Computed values

## first intermediate in the aqueous cleavage of the Si-O bond of Si(OH)3-OAl(OH)2(H2O) (a cluster model of a silicate of Al) by HF, 3 further explicit waters, etchant at 1 mol/L, associative path; at this point: adduct
B3LYP-D4/C-PCM results
length of the Si–O bond to the leaving group: 1.636 Å
Si–F distance to the incoming group: 1.831 Å
angle between the newly formed bond and the leaving-group bond: 90 °

## reaction AlH2(EtCp)* → AlH(EtCp)* + H* on Al/Co-terminated CoAl(110)
optB88-vdW//rev-vdW-DF2 results
remark: the same calculation in rev-vdW-DF2 missed its lab check
ETS − EIS, with the adsorbed reactant as initial state: 0.06 eV
Ea,app (from the gas-phase reactant): -3.57 eV